Simulation summary

Crystal	Method	Zero-point correction to the barrier to pass through the sheet from where it lands [eV]
single chlorine atom on a suspended graphene membrane with one six-membered ring removed and the 6 pore-rim atoms replaced by nitrogen	r²SCAN+rVV10	0.00